Calculated properties

* the aqueous equilibrium [Fe(C3H4N2)2(H2O)4]³⁺ ⇌ [Fe(C3H4N2)2(OH)(H2O)3]²⁺ + H⁺, ligand, in any protonation state: imidazole: ωB97M-V/SMD//B3LYP-D4 with 12 explicit outer waters (remark: this method missed its lab check; the method's mean absolute error on like measurements is 1.6 log units) acid dissociation exponent at 25 °C 3.3, ΔG° of reaction at 25 °C 19.1 kJ mol⁻¹
* loss of H⁺ from [Co(C2H3N3)2(H2O)4]²⁺ to form [Co(C2H2N3)(C2H3N3)(H2O)4]⁺ in aqueous solution, ligand, in any protonation state: 1,2,4-triazole: ωB97M-V/SMD//B3LYP-D4 with 12 explicit outer waters (remark: this method missed its lab check; the method's mean absolute error on like measurements is 1.6 log units) acid dissociation exponent at 25 °C 8.4, ΔG° of reaction at 25 °C 48.0 kJ mol⁻¹
* reaction [B(C3H3O4)(OH)2(H2O)](aq) ⇌ [B(C3H2O4)(OH)2]⁻(aq) + H2O + H⁺(aq), ligand, in any protonation state: malonate: r2SCAN-D4/SMD//B3LYP-D4 with no outer waters and a literature proton hydration energy (remark: the same calculation in ωB97M-V/SMD missed its lab check; the method's mean absolute error on like measurements is 4.0 log units) acid dissociation exponent at 25 °C -5.4
* the aqueous equilibrium [Sn(C2H8NO)(OH)(H2O)3]²⁺ ⇌ [Sn(C2H7NO)(OH)(H2O)]⁺ + 2 H2O + H⁺, ligand, in any protonation state: ethanolamine: ωB97M-V/SMD//B3LYP-D4 with no outer waters and a literature proton hydration energy (remark: this method missed its lab check; the method's mean absolute error on like measurements is 4.1 log units) acid dissociation exponent at 25 °C -2.4, ΔG° of reaction at 25 °C -13.6 kJ mol⁻¹
* [Zr(H2PO4)(OH)(H2O)6]²⁺ = [Zr(HPO4)(OH)(H2O)4]⁺ + 2 H2O + H⁺ (aqueous), ligand, in any protonation state: phosphate: ωB97M-V/C-PCM//B3LYP-D4 with no outer waters and a literature proton hydration energy (remark: the same calculation in ωB97M-V/SMD missed its lab check) acid dissociation exponent at 25 °C -9.7
* loss of H⁺ from [Co(C2O4)(H2O)4]⁺ to give [Co(C2O4)(OH)(H2O)3] in water, ligand, in any protonation state: oxalate: ωB97M-V/SMD//B3LYP-D4 with 12 explicit outer waters plus a DLPNO-CCSD(T) correction found without them (remark: the same calculation in ωB97M-V/SMD missed its lab check; the method's mean absolute error on like measurements is 1.9 log units; a large T1 diagnostic) acid dissociation exponent at 25 °C 7.0
* the aqueous equilibrium [Ca(C6H5O2)(H2O)5]⁺ + H2O ⇌ [Ca(C6H4O2)(H2O)6] + H⁺, ligand, in any protonation state: catecholate: ωB97M-V/C-PCM//B3LYP-D4 with no outer waters and a literature proton hydration energy (remark: the same calculation in ωB97M-V/SMD missed its lab check) acid dissociation exponent at 25 °C 12.7
* ionization equilibrium [AsO2(C2H3O2)(OH)]⁻ ⇌ H⁺ + [AsO3(C2H3O2)]²⁻ in water, ligand, in any protonation state: acetate: PBE0-D3(BJ)/SMD//B3LYP-D4 with 12 explicit outer waters (remark: the same calculation in ωB97M-V/SMD missed its lab check; the method's mean absolute error on like measurements is 2.2 log units; a species may have a lower form) acid dissociation exponent at 25 °C 7.6
* loss of H⁺ from [Y(SO4)(H2O)7]⁺ to give [Y(SO4)(OH)(H2O)6] in water, ligand, in any protonation state: sulfate: LC-ωPBE-D3(BJ)/SMD//B3LYP-D4 with no outer waters and a literature proton hydration energy (remark: the same calculation in ωB97M-V/SMD missed its lab check; the method's mean absolute error on like measurements is 4.1 log units) acid dissociation exponent at 25 °C 11.3
* the aqueous equilibrium [Ce(C10H12N2O8)(H2O)2]⁻ ⇌ [Ce(C10H12N2O8)(OH)]²⁻ + H2O + H⁺, ligand, in any protonation state: ethylenediaminetetraacetate: r2SCAN-D4/SMD//B3LYP-D4 with no outer waters and a literature proton hydration energy (remark: the same calculation in ωB97M-V/SMD missed its lab check; the method's mean absolute error on like measurements is 4.0 log units; Ce's f orbital was held fixed, which can move it by several kJ/mol) acid dissociation exponent at 25 °C 12.9
* ionization equilibrium [Au(C2O4)(H2O)]⁻ ⇌ H⁺ + [Au(C2O4)(OH)]²⁻ in water, ligand, in any protonation state: oxalate: LC-ωPBE-D3(BJ)/SMD//B3LYP-D4 with no outer waters and a literature proton hydration energy (remark: the same calculation in ωB97M-V/SMD missed its lab check; the method's mean absolute error on like measurements is 4.1 log units) acid dissociation exponent at 25 °C 7.1
* loss of H⁺ from [Co(C3H2O4)(H2O)4]⁺ to give [Co(C3H2O4)(OH)(H2O)3] in water, ligand, in any protonation state: malonate: r2SCAN-D4/SMD//B3LYP-D4 with 12 explicit outer waters (remark: the same calculation in ωB97M-V/SMD missed its lab check; the method's mean absolute error on like measurements is 2.6 log units; a structure keeps a stray imaginary mode) acid dissociation exponent at 25 °C 4.4
* loss of H⁺ from [Au(HSO4)(H2O)3]²⁺ to form [Au(HSO4)(OH)(H2O)2]⁺ in aqueous solution, ligand, in any protonation state: sulfate: r2SCAN-D4/SMD//B3LYP-D4 with no outer waters and a literature proton hydration energy (remark: the same calculation in ωB97M-V/SMD missed its lab check; the method's mean absolute error on like measurements is 4.0 log units) acid dissociation exponent at 25 °C -17.5
* [TeO(C2O4)(OH)3]⁻ + H2O = [TeO(C2O4)(OH)4]²⁻ + H⁺ (aqueous), ligand, in any protonation state: oxalate: ωB97M-V/SMD//B3LYP-D4 with no outer waters and a literature proton hydration energy (remark: this method missed its lab check; the method's mean absolute error on like measurements is 4.1 log units) acid dissociation exponent at 25 °C 7.6, ΔG° of reaction at 25 °C 43.6 kJ mol⁻¹
* aqueous [Ce(C3H2O4)2(H2O)4]⁻ ⇌ [Ce(C3H2O4)2(OH)(H2O)2]²⁻ + H2O + H⁺, ligand, in any protonation state: malonate: ωB97M-V/C-PCM//B3LYP-D4 with no outer waters and a literature proton hydration energy (remark: the same calculation in ωB97M-V/SMD missed its lab check) acid dissociation exponent at 25 °C 10.5
* dissociation of aqueous [TiO(C2H3O2)2(H2O)2] into H⁺ and [Ti(C2H3O2)2(OH)3]⁻, ligand, in any protonation state: acetate: LC-ωPBE-D3(BJ)/SMD//B3LYP-D4 with no outer waters and a literature proton hydration energy (remark: the same calculation in ωB97M-V/SMD missed its lab check; the method's mean absolute error on like measurements is 4.1 log units) acid dissociation exponent at 25 °C 6.4
* the aqueous equilibrium [Pd(C3H2O4)(H2O)2] ⇌ [Pd(C3H2O4)(OH)(H2O)]⁻ + H⁺, ligand, in any protonation state: malonate: PBE0-D3(BJ)/SMD//B3LYP-D4 with 12 explicit outer waters (remark: the same calculation in ωB97M-V/SMD missed its lab check; the method's mean absolute error on like measurements is 2.2 log units) acid dissociation exponent at 25 °C 4.8
* aqueous equilibrium [MoO2(HPO4)(OH)(H2O)2]⁻ ⇌ [MoO3(HPO4)]²⁻ + 2 H2O + H⁺, ligand, in any protonation state: phosphate: DLPNO-CCSD(T)/CBS//B3LYP-D4 plus ωB97M-V/SMD solvation with no outer waters and a literature proton hydration energy (remark: the same calculation in ωB97M-V/SMD missed its lab check; the method's mean absolute error on like measurements is 4.4 log units) acid dissociation exponent at 25 °C 2.3
* aqueous conversion of Ru(C3H2O4)(H2O)4 and H2O into the Ru(C3H2O4)(OH)(H2O)4⁻ anion and H⁺, ligand, in any protonation state: malonate: PBE0-D3(BJ)/SMD//B3LYP-D4 with no outer waters and a literature proton hydration energy (remark: the same calculation in ωB97M-V/SMD missed its lab check; the method's mean absolute error on like measurements is 4.1 log units) acid dissociation exponent at 25 °C 17.6
* aqueous deprotonation with ligand loss [Ba(H2PO4)(H2O)8]⁺ → [Ba(HPO4)(H2O)7] + H2O + H⁺, ligand, in any protonation state: phosphate: ωB97M-V/SMD//B3LYP-D4 with no outer waters and a literature proton hydration energy (remark: this method missed its lab check; the method's mean absolute error on like measurements is 4.1 log units) acid dissociation exponent at 25 °C 2.2, ΔG° of reaction at 25 °C 12.8 kJ mol⁻¹
* dissociation of aqueous [Co(C2H5O7P2)(H2O)3] into H⁺ and [Co(C2H4O7P2)(H2O)3]⁻, ligand, in any protonation state: 1-hydroxyethane-1,1-diphosphonate: r2SCAN-D4/SMD//B3LYP-D4 with 12 explicit outer waters (remark: the same calculation in ωB97M-V/SMD missed its lab check; the method's mean absolute error on like measurements is 2.6 log units; a ligand is largely a radical, so the oxidation state is only formal) acid dissociation exponent at 25 °C 1.5
* the aqueous equilibrium [B(C6H6O7)(OH)(H2O)] ⇌ [B(C6H5O7)(OH)]⁻ + H2O + H⁺, ligand, in any protonation state: citrate: DLPNO-CCSD(T)/CBS//B3LYP-D4 plus ωB97M-V/SMD solvation with no outer waters and a literature proton hydration energy (remark: the same calculation in ωB97M-V/SMD missed its lab check; the method's mean absolute error on like measurements is 4.4 log units) acid dissociation exponent at 25 °C -4.8
* the aqueous equilibrium [CeF4(H2O)4] ⇌ [CeF4(OH)(H2O)2]⁻ + H2O + H⁺: r2SCAN-D4/SMD//B3LYP-D4 with 12 explicit outer waters (remark: the same calculation in ωB97M-V/SMD missed its lab check; the method's mean absolute error on like measurements is 2.6 log units) acid dissociation exponent at 25 °C 4.8
* Ag(C2H4NO2)(H2O)3(aq) = Ag(C2H4NO2)(OH)⁻ + 2 H2O + H⁺, ligand, in any protonation state: glycinate: ωB97M-V/C-PCM//B3LYP-D4 with no outer waters and a literature proton hydration energy (remark: the same calculation in ωB97M-V/SMD missed its lab check) acid dissociation exponent at 25 °C 11.9